Simulation summary

At the r²SCAN+U level, Y2NiPdO6 (P21/c) shows a shear modulus of elasticity of 76.5 GPa, a Young's modulus E of 202 GPa, a Poisson's ratio σ of 0.32, a volumetric mass density of 6.44 g cm⁻³, a bulk modulus of elasticity of 185 GPa and an elastic anisotropy (universal index) of 0.23.
At the DFT-r2SCAN level, GaIn<sub>3</sub>Zn<sub>4</sub>Ba<sub>2</sub> (P-4m2) shows a n(Ba 5p) per atom summed over filled states of 6.0, a centroid of the occupied Ba 5p PDOS (E<sub>F</sub> = 0) of -13.53 eV, a n(Zn 3d) per atom summed over filled states of 10, a centroid of the occupied Zn 3d PDOS (E<sub>F</sub> = 0) of -7.31 eV, a n(In 5s) per atom summed over filled states of 1.6 and a centroid of the occupied In 5s PDOS (E<sub>F</sub> = 0) of -5.39 eV.
According to DFT-r2SCAN, CaMnIn5 (P4/mmm) has a theoretical energy gap of 0.00 eV.
According to DFT-r2SCAN, FeHfSc<sub>2</sub> (Cmcm) has a volume per atom of 20.1 Å^3/atom.
According to DFT-r2SCAN, Mn<sub>5</sub>VSi<sub>2</sub> (R-3m) has a n(V 3d) per atom summed over filled states of 3.9, a centroid of the occupied V 3d PDOS (E<sub>F</sub> = 0) of -2.68 eV, a n(Mn 3d) per atom summed over filled states of 6.0, a centroid of the occupied Mn 3d PDOS (E<sub>F</sub> = 0) of -2.32 eV, a n(Si 3p) per atom summed over filled states of 3.1 and a centroid of the occupied Si 3p PDOS (E<sub>F</sub> = 0) of -4.62 eV.
At the DFT-r2SCAN level, BiScP<sub>2</sub>O<sub>8</sub> (P-3m1) shows a theoretical lowest direct bandgap of 4.22 eV and a theoretical E<sub>g</sub>^SOC of 3.18 eV.
At the DFT-r2SCAN level, Zr2GaAl3 (R-3m) shows a volume-normalized absorption cross section of a small nanosphere in water (400–700 nm) of 11 μm²/μm³ and a volume-normalized absorption cross section of a small nanosphere in water (700–1350 nm) of 3.5 μm²/μm³.
At the r²SCAN+rVV10 shifted to the HSE06 gap level, Ac<sub>2</sub>HoK<sub>3</sub>Se<sub>6</sub> (C2/m) (remark: 4f levels left out) shows an optical absorption edge at 1 μm⁻¹ (direct transitions only) of 3.46 eV, a theoretical optical absorption onset relative to E<sub>g</sub> of 0.35 eV, an optical absorption edge at 10 μm⁻¹ (direct transitions only) of 3.64 eV, an α at 589 nm (direct transitions only) of 0.00 per μm and an ideal PCE at 0.5 μm absorber thickness (direct transitions only) of 1.3 %.
According to r²SCAN shifted to the HSE06 gap, GaBa<sub>4</sub>ON<sub>3</sub> (Pbca) has a refractive index along the a axis at 589 nm of 2.52, a refractive index n<sub>b</sub> at 589 nm of 2.58 and a n<sub>c</sub>(589 nm) of 2.53.
According to DFT-r2SCAN, Ir<sub>3</sub>ScB<sub>2</sub> (P6/mmm) has an electronic density of states at the Fermi level N(E<sub>F</sub>) of 0.15 per eV per atom.
According to DFT-r2SCAN, NbSc<sub>4</sub>N<sub>5</sub> (Immm) has an electronic density of states at the Fermi level N(E<sub>F</sub>) of 0.19 per eV per atom.
According to DFT-r2SCAN, Gd<sub>5</sub>O<sub>10</sub>Te<sub>2</sub>Cl<sub>3</sub> (C2/m) has a theoretical energy gap of 3.79 eV.
According to DFT-r2SCAN, Mn<sub>3</sub>As<sub>2</sub> (Cmc2<sub>1</sub>) has a Mn 3d projected DOS at the Fermi level (states/eV per Mn atom) of 0.24, an As 4s projected DOS at the Fermi level (states/eV per As atom) of 0.004 and an As 4p projected DOS at the Fermi level (states/eV per As atom) of 0.073.
At the DFT-r2SCAN level, SnCuIrHf (F-43m) shows an energy offset between the first and second valence bands of 0.61 eV.
According to r²SCAN+U+rVV10, Fe<sub>2</sub>CdI<sub>6</sub>Cl<sub>2</sub> (P-3) has a valence-band separation E<sub>v1</sub> − E<sub>v2</sub> within the VBM spin channel of 0.00 eV.
At the r²SCAN+U level, FeNi<sub>2</sub>AsO<sub>6</sub> (R3) shows a bulk elastic modulus of 207 GPa.